At the r²SCAN level, Rh₃La₂As (space group R3̄m) (remark: metallic, and in good metals electrons carry most of the heat) shows a K/G of 6.38, a vl of 4.06 km s⁻¹, a transverse wave speed cT of 1.46 km s⁻¹, an average speed of sound of 1.66 km s⁻¹, a Debye temperature (ΘD) of 186 K and a glass limit of κ_lat of 0.55 W/mK.

At the r²SCAN level, MnCaSi (space group P4/nmm) shows a K/G of 1.28, a vl of 6.02 km s⁻¹, a transverse wave speed cT of 3.72 km s⁻¹, an average speed of sound of 4.11 km s⁻¹, a Debye temperature (ΘD) of 445 K and a glass limit of κ_lat of 0.99 W/mK.

According to r²SCAN, RhNb₄Ta₃ (space group P4/mmm) (remark: metallic, and in good metals electrons carry most of the heat) has a K/G of 4.07, a vl of 4.69 km s⁻¹, a transverse wave speed cT of 2.02 km s⁻¹, an average speed of sound of 2.28 km s⁻¹, a Debye temperature (ΘD) of 262 K and a glass limit of κ_lat of 0.72 W/mK.

According to r²SCAN, Pt₈Rh₂Cr (space group C2/m) (remark: metallic, and in good metals electrons carry most of the heat) has a K/G of 2.55, a vl of 4.50 km s⁻¹, a transverse wave speed cT of 2.29 km s⁻¹, an average speed of sound of 2.56 km s⁻¹, a Debye temperature (ΘD) of 310 K and a glass limit of κ_lat of 0.83 W/mK.